Calculated properties

ordered PtSSe$_{0.5}$Te$_{0.5}$ in #11, at 2 GPa | rev-vdW-DF2 | DOS within ~0.4 eV of E$_{F}$ 0.297 states/eV per atom